Calculated properties

r2SCAN meta-GGA run on tetragonal NiS (P42/m), slab: large (remark: −1.30 eV on another face) finished: DFT-r2SCAN adsorption energy of atomic sulfur = -0.23 eV